{"formula": "3C-carborundum", "sg": "F4̄3m", "case": "Al_Si–B_Si center, 3C polytype, charge -1, spin 1/2, about Cs symmetry, nucleus: C with 3 Si at 1.85 to 1.86 Å and 1 Al at 1.96 Å, 3.28 Å from the atom with the most spin, mean of 2 alike", "xc": "hybrid DFT (HSE06)", "¹³C isotropic hyperfine parameter a_iso [MHz]": 5.28, "¹³C anisotropic hyperfine parameter b (A∥ = a + 2b) [MHz]": 3.67, "spin density integrated over the atom's Voronoi cell [electrons]": 0.032, "spin-up minus spin-down s occupation in the atom's PAW sphere [electrons]": 0.001, "N_p↑ − N_p↓ in the atom's PAW sphere [electrons]": 0.019}
{"formula": "diamond (carbon)", "case": "point defect Zr_C, charge +1, spin 1/2, about Cs symmetry, nucleus: C with 3 C at 1.46 to 1.53 Å and 1 Zr at 1.90 Å, with the most spin, mean of 2 alike", "xc": "hybrid DFT (HSE06)", "¹³C isotropic hyperfine parameter a_iso [MHz]": 36.5, "¹³C anisotropic hyperfine parameter b (A∥ = a + 2b) [MHz]": 32.6, "spin density integrated over the atom's Voronoi cell [electrons]": 0.254, "spin-up minus spin-down s occupation in the atom's PAW sphere [electrons]": 0.011, "N_p↑ − N_p↓ in the atom's PAW sphere [electrons]": 0.172}